Computed values

[transition-state theory on optB88-vdW//r2SCAN+rVV10] amorphous SiO2 with 4.1×10¹⁴ OH/cm², H2O adsorbed on a full inhibitor layer of octylphosphonic acid (bound by OctPO3H2 + OH* → PC8H18O3* + H2O; 4.1 per nm²), 1.45 nm² cell (remark: r2SCAN+rVV10 missed its lab check on layers' densities and losses; one patch of a glass that a learned potential made; the reference surface relaxed to a lower form; the slab has a lower form): Arrhenius E_des for intact molecular desorption at 250 °C = 0.82 eV, log10 of the molecular desorption rate constant in s⁻¹ at 150 °C = 7.7, log10 of the molecular desorption rate constant in s⁻¹ at 250 °C = 9.6, log10 of the molecular desorption rate constant in s⁻¹ at 350 °C = 10.9, log10 of the molecular desorption rate constant in s⁻¹ at 450 °C = 11.8
[transition-state theory on rev-vdW-DF2//r2SCAN+rVV10] clean Ru(0001), TiI4 adsorbed on a full inhibitor layer of butanethiol (bound by BuSH → C4H9S* + ½ H2; 5.7 per nm²), less one molecule per cell,, 1.57 nm² cell (remark: not checked against measurements; the adsorbed precursor is ionized, so this holds only at about one per cell; with estimated vibrations): Arrhenius E_des for intact molecular desorption at 400 °C = 0.73 eV, log10 of the molecular desorption rate constant in s⁻¹ at 250 °C = 10.3, log10 of the molecular desorption rate constant in s⁻¹ at 400 °C = 11.9, log10 of the molecular desorption rate constant in s⁻¹ at 550 °C = 12.9
[transition-state theory on rev-vdW-DF2//r2SCAN+rVV10] TiN(111) with NH adsorbed at full coverage in the would-be N positions of the next layer, tetrakis(ethylmethylamido)hafnium adsorbed, 1.47 nm² cell (remark: not checked against measurements): Arrhenius E_des for intact molecular desorption at 250 °C = 0.73 eV, log10 of the molecular desorption rate constant in s⁻¹ at 150 °C = 11.1, log10 of the molecular desorption rate constant in s⁻¹ at 250 °C = 12.8
[transition-state theory on HSE06-D3(BJ)//r2SCAN+rVV10] amorphous TiO2 with 4.1 OH per nm², functionalized through O-H* + Ru(dmpd)2 → O-Ru(dmpd)* + Hdmpd, dmpd = dimethylpentadienyl, H2 adsorbed, 1.46 nm² cell (remark: not checked against measurements; one patch of a glass that a learned potential made; the precursor's own reaction is doubtful): Arrhenius E_des for intact molecular desorption at 250 °C = 0.43 eV, log10 of the molecular desorption rate constant in s⁻¹ at 150 °C = 10.2, log10 of the molecular desorption rate constant in s⁻¹ at 250 °C = 11.1, log10 of the molecular desorption rate constant in s⁻¹ at 350 °C = 11.8, log10 of the molecular desorption rate constant in s⁻¹ at 450 °C = 12.3
[transition-state theory on optB88-vdW//r2SCAN+rVV10] OH- and NH-terminated β-Si3N4(0001) (6.0 OH/nm², 6.0 NH/nm²), (benzene)(1,3-cyclohexadiene)ruthenium adsorbed, 1.50 nm² cell (remark: not checked against measurements; the slab has a lower form): Arrhenius E_des for intact molecular desorption at 250 °C = 0.74 eV, log10 of the molecular desorption rate constant in s⁻¹ at 150 °C = 9.3, log10 of the molecular desorption rate constant in s⁻¹ at 250 °C = 11.0, log10 of the molecular desorption rate constant in s⁻¹ at 350 °C = 12.1, log10 of the molecular desorption rate constant in s⁻¹ at 450 °C = 12.9
[transition-state theory on r2SCAN+rVV10] amorphous WO3 surface bearing 4.1 OH groups per square nanometer, a model of the native oxide on W metal, (2,4-dimethylpentadienyl)(ethylcyclopentadienyl)ruthenium adsorbed, 1.46 nm² cell (remark: not checked against measurements; one patch of a glass that a learned potential made): Arrhenius E_des for intact molecular desorption at 250 °C = 0.97 eV, lg(A/s⁻¹) for desorption of the undissociated molecule, T = 250 °C = 18.4, log10 of the molecular desorption rate constant in s⁻¹ at 150 °C = 6.8, log10 of the molecular desorption rate constant in s⁻¹ at 250 °C = 9.0, log10 of the molecular desorption rate constant in s⁻¹ at 350 °C = 10.5, log10 of the molecular desorption rate constant in s⁻¹ at 450 °C = 11.6
[transition-state theory on optB88-vdW//r2SCAN+rVV10] bare TiSi2(001) in the C54 phase, H2 adsorbed on a full inhibitor layer of acetic acid (bound by AcOH → C2H3O2* + H*; 3.2 per nm²), 1.57 nm² cell (remark: r2SCAN+rVV10 missed its lab check on layers' densities and losses; the slab has a lower form): Arrhenius E_des for intact molecular desorption at 250 °C = 0.04 eV, log10 of the molecular desorption rate constant in s⁻¹ at 150 °C = 12.5, log10 of the molecular desorption rate constant in s⁻¹ at 250 °C = 12.6, log10 of the molecular desorption rate constant in s⁻¹ at 350 °C = 12.6, log10 of the molecular desorption rate constant in s⁻¹ at 450 °C = 12.7
[transition-state theory on r2SCAN+rVV10] a-HfO2 (F coverage: 6.7 nm⁻²), MoCl5 adsorbed on a full inhibitor layer of butanethiol (bound by BuSH + F* → C4H9S* + HF; 4.2 per nm²), 1.19 nm² cell (remark: not checked against measurements; one patch of a glass that a learned potential made; the slab has a lower form; with estimated vibrations): Arrhenius E_des for intact molecular desorption at 400 °C = 0.62 eV, lg(A/s⁻¹) for desorption of the undissociated molecule, T = 400 °C = 16.5, log10 of the molecular desorption rate constant in s⁻¹ at 250 °C = 10.5, log10 of the molecular desorption rate constant in s⁻¹ at 400 °C = 11.9, log10 of the molecular desorption rate constant in s⁻¹ at 550 °C = 12.7
[transition-state theory on ωB97M-V//r2SCAN+rVV10] hydroxyl-covered hexagonal La2O3(0001) (OH coverage 10.0 nm⁻²), bis(ethylcyclopentadienyl)ruthenium adsorbed, 1.20 nm² cell (remark: not checked against measurements; the slab has a lower form; the surface has many forms, and lower ones may exist): Arrhenius E_des for intact molecular desorption at 250 °C = 0.92 eV, log10 of the molecular desorption rate constant in s⁻¹ at 150 °C = 6.7, log10 of the molecular desorption rate constant in s⁻¹ at 250 °C = 8.8, log10 of the molecular desorption rate constant in s⁻¹ at 350 °C = 10.2, log10 of the molecular desorption rate constant in s⁻¹ at 450 °C = 11.2
[transition-state theory on r2SCAN+rVV10] clean W(110), MoCl5 adsorbed on a full inhibitor layer of butanethiol (bound by BuSH → C4H9S* + ½ H2; 6.1 per nm²), less one molecule per cell,, 1.48 nm² cell (remark: not checked against measurements; it binds more strongly between the inhibitors; the adsorbed precursor is ionized, so this holds only at about one per cell; the reference layer relaxed to a lower form; with estimated vibrations): Arrhenius E_des for intact molecular desorption at 400 °C = 2.05 eV, lg(A/s⁻¹) for desorption of the undissociated molecule, T = 400 °C = 16.8, log10 of the molecular desorption rate constant in s⁻¹ at 250 °C = -2.9, log10 of the molecular desorption rate constant in s⁻¹ at 400 °C = 1.5, log10 of the molecular desorption rate constant in s⁻¹ at 550 °C = 4.3
[transition-state theory on r2SCAN+rVV10] amorphous Al2O3 with 7.2×10¹⁴ OH/cm², MoCl5 adsorbed on a full inhibitor layer of pinacolborane (bound by HBpin + H* → BC6H12O2* + H2; 2.7 per nm²), less one molecule per cell,, 1.11 nm² cell (remark: not checked against measurements; one patch of a glass that a learned potential made; the slab has a lower form; with estimated vibrations): Arrhenius E_des for intact molecular desorption at 400 °C = 1.35 eV, lg(A/s⁻¹) for desorption of the undissociated molecule, T = 400 °C = 19.0, log10 of the molecular desorption rate constant in s⁻¹ at 250 °C = 6.0, log10 of the molecular desorption rate constant in s⁻¹ at 400 °C = 8.9, log10 of the molecular desorption rate constant in s⁻¹ at 550 °C = 10.8
[transition-state theory on optB88-vdW//r2SCAN+rVV10] model of the native oxide film on cobalt, wurtzite CoO(0001) with bridging OH at a surface density of 5.7 nm⁻², tricarbonyl(trimethylenemethane)ruthenium adsorbed on a full inhibitor layer of 3-hexyne (bound by hexyne + H* → C6H11*; 2.8 per nm²), less one molecule per cell,, 1.40 nm² cell (remark: not checked against measurements; this method nearly closes the oxide's gap; with estimated vibrations): Arrhenius E_des for intact molecular desorption at 250 °C = 0.69 eV, log10 of the molecular desorption rate constant in s⁻¹ at 150 °C = 9.3, log10 of the molecular desorption rate constant in s⁻¹ at 250 °C = 10.9, log10 of the molecular desorption rate constant in s⁻¹ at 350 °C = 12.0
[transition-state theory on rev-vdW-DF2//r2SCAN+rVV10] clean Cu(111), bis(ethylcyclopentadienyl)ruthenium adsorbed on a full inhibitor layer of butyl(dimethylamino)dimethylsilane (bound by SiMe2(nBu)(NMe2) → SiC8H20N* + ½ H2; 1.3 per nm²), less one molecule per cell,, 1.48 nm² cell (remark: not checked against measurements; with estimated vibrations): Arrhenius E_des for intact molecular desorption at 250 °C = 0.83 eV, log10 of the molecular desorption rate constant in s⁻¹ at 150 °C = 8.3, log10 of the molecular desorption rate constant in s⁻¹ at 250 °C = 10.2, log10 of the molecular desorption rate constant in s⁻¹ at 350 °C = 11.5
[transition-state theory on r2SCAN+rVV10] bare Co(0001), MoCl5 adsorbed on a full inhibitor layer of butanal (bound by butanal → C4H7O* + ½ H2; 6.1 per nm²), 1.47 nm² cell (remark: not checked against measurements; the adsorbed precursor is ionized, so this holds only at about one per cell; with estimated vibrations): Arrhenius E_des for intact molecular desorption at 400 °C = 1.07 eV, lg(A/s⁻¹) for desorption of the undissociated molecule, T = 400 °C = 16.8, log10 of the molecular desorption rate constant in s⁻¹ at 250 °C = 6.5, log10 of the molecular desorption rate constant in s⁻¹ at 400 °C = 8.8, log10 of the molecular desorption rate constant in s⁻¹ at 550 °C = 10.3
[transition-state theory on r2SCAN+rVV10] Ge(100)-(2×1):H with one H per dimer atom, MoCl5 adsorbed, 1.28 nm² cell (remark: not checked against measurements; an electron probably moves on adsorption): Arrhenius E_des for intact molecular desorption at 250 °C = 0.81 eV, lg(A/s⁻¹) for desorption of the undissociated molecule, T = 250 °C = 16.9, log10 of the molecular desorption rate constant in s⁻¹ at 150 °C = 7.2, log10 of the molecular desorption rate constant in s⁻¹ at 250 °C = 9.1, log10 of the molecular desorption rate constant in s⁻¹ at 350 °C = 10.3, log10 of the molecular desorption rate constant in s⁻¹ at 450 °C = 11.2
[transition-state theory on rev-vdW-DF2//r2SCAN+rVV10] bare WC(0001), ending in W, (cyclopentadienyl)tris(dimethylamido)hafnium adsorbed, 0.88 nm² cell (remark: not checked against measurements): Arrhenius E_des for intact molecular desorption at 250 °C = 3.17 eV, log10 of the molecular desorption rate constant in s⁻¹ at 150 °C = -13.5, log10 of the molecular desorption rate constant in s⁻¹ at 250 °C = -6.2, log10 of the molecular desorption rate constant in s⁻¹ at 350 °C = -1.3, log10 of the molecular desorption rate constant in s⁻¹ at 450 °C = 2.2
[transition-state theory on HSE06-D3(BJ)//r2SCAN+rVV10] rutile SnO2(110) with 4.7 nm⁻² terminal OH and 4.7 nm⁻² bridging OH, RuO4 adsorbed, 1.29 nm² cell (remark: not checked against measurements; sensitive to the slab's thickness): Arrhenius E_des for intact molecular desorption at 250 °C = 0.41 eV, log10 of the molecular desorption rate constant in s⁻¹ at 150 °C = 10.4, log10 of the molecular desorption rate constant in s⁻¹ at 250 °C = 11.4, log10 of the molecular desorption rate constant in s⁻¹ at 350 °C = 12.0, log10 of the molecular desorption rate constant in s⁻¹ at 450 °C = 12.4
[transition-state theory on r2SCAN+rVV10] clean Mo(110), triisobutylaluminium adsorbed on a full inhibitor layer of (dimethylamino)trimethylsilane (bound by SiMe3(NMe2) → SiC5H14N* + ½ H2; 2.0 per nm²), less one molecule per cell,, 1.54 nm² cell (remark: not checked against measurements; with estimated vibrations): Arrhenius E_des for intact molecular desorption at 250 °C = 2.34 eV, lg(A/s⁻¹) for desorption of the undissociated molecule, T = 250 °C = 20.6, log10 of the molecular desorption rate constant in s⁻¹ at 150 °C = -7.3, log10 of the molecular desorption rate constant in s⁻¹ at 250 °C = -2.0, log10 of the molecular desorption rate constant in s⁻¹ at 350 °C = 1.6
[transition-state theory on rev-vdW-DF2//r2SCAN+rVV10] amorphous MoO3 with 4.1 OH per nm² (a model of molybdenum's native oxide), carrying the product of O-H* + Ru(EtCp)(NC4H4) → O-Ru(EtCp)* + pyrrole, H2 adsorbed, 1.46 nm² cell (remark: not checked against measurements; one patch of a glass that a learned potential made; the precursor's own reaction is doubtful): Arrhenius E_des for intact molecular desorption at 250 °C = 0.00 eV, log10 of the molecular desorption rate constant in s⁻¹ at 150 °C = 12.5, log10 of the molecular desorption rate constant in s⁻¹ at 250 °C = 12.5, log10 of the molecular desorption rate constant in s⁻¹ at 350 °C = 12.5, log10 of the molecular desorption rate constant in s⁻¹ at 450 °C = 12.5
[transition-state theory on HSE06-D3(BJ)//r2SCAN+rVV10] amorphous Ta2O5 with 4.7 OH per nm², carrying the product of O-H* + Ru(acac)2(CO)2 → O-Ru(acac)(CO)2* + Hacac, H2 adsorbed, 1.27 nm² cell (remark: not checked against measurements; one patch of a glass that a learned potential made; the precursor's own reaction is doubtful; the reference surface relaxed to a lower form; the slab has a lower form): Arrhenius E_des for intact molecular desorption at 250 °C = 0.02 eV, log10 of the molecular desorption rate constant in s⁻¹ at 150 °C = 12.2, log10 of the molecular desorption rate constant in s⁻¹ at 250 °C = 12.2, log10 of the molecular desorption rate constant in s⁻¹ at 350 °C = 12.3, log10 of the molecular desorption rate constant in s⁻¹ at 450 °C = 12.2
[transition-state theory on r2SCAN+rVV10] dimerized Si(100)-(2×1) slab bearing one OH per dimer along one side of the row and one H per dimer along the other, tricarbonyl(2,3-dimethylbutadiene)ruthenium adsorbed, 1.18 nm² cell (remark: not checked against measurements): Arrhenius E_des for intact molecular desorption at 250 °C = 0.59 eV, lg(A/s⁻¹) for desorption of the undissociated molecule, T = 250 °C = 18.1, log10 of the molecular desorption rate constant in s⁻¹ at 150 °C = 11.1, log10 of the molecular desorption rate constant in s⁻¹ at 250 °C = 12.4
[transition-state theory on r2SCAN+rVV10] amorphous InGaZnO4 with 6.9×10¹⁴ OH/cm², tricarbonyl(2,3-dimethylbutadiene)ruthenium adsorbed, 1.16 nm² cell (remark: not checked against measurements; one patch of a glass that a learned potential made; the slab has a lower form): Arrhenius E_des for intact molecular desorption at 250 °C = 0.81 eV, lg(A/s⁻¹) for desorption of the undissociated molecule, T = 250 °C = 18.0, log10 of the molecular desorption rate constant in s⁻¹ at 150 °C = 8.3, log10 of the molecular desorption rate constant in s⁻¹ at 250 °C = 10.2, log10 of the molecular desorption rate constant in s⁻¹ at 350 °C = 11.4, log10 of the molecular desorption rate constant in s⁻¹ at 450 °C = 12.3
[transition-state theory on rev-vdW-DF2//r2SCAN+rVV10] bare Ir(111), bis(ethylcyclopentadienyl)ruthenium adsorbed on a full inhibitor layer of (dimethylamino)trimethylsilane (bound by SiMe3(NMe2) → SiC5H14N* + ½ H2; 1.9 per nm²), 1.59 nm² cell (remark: not checked against measurements; with estimated vibrations): Arrhenius E_des for intact molecular desorption at 250 °C = 0.64 eV, log10 of the molecular desorption rate constant in s⁻¹ at 150 °C = 10.6, log10 of the molecular desorption rate constant in s⁻¹ at 250 °C = 12.1, log10 of the molecular desorption rate constant in s⁻¹ at 350 °C = 13.0
[transition-state theory on rev-vdW-DF2//r2SCAN+rVV10] clean (111) face of CoSi2 exposing a Si-Co-Si triple layer, MoCl5 adsorbed on a full inhibitor layer of butanethiol (bound by BuSH → C4H9S* + H*; 3.6 per nm²), 1.10 nm² cell (remark: not checked against measurements; each molecule is taken to wait as the bound ion; the adsorbed precursor is ionized, so this holds only at about one per cell; with estimated vibrations): Arrhenius E_des for intact molecular desorption at 400 °C = 1.35 eV, log10 of the molecular desorption rate constant in s⁻¹ at 250 °C = 3.8, log10 of the molecular desorption rate constant in s⁻¹ at 400 °C = 6.7, log10 of the molecular desorption rate constant in s⁻¹ at 550 °C = 8.6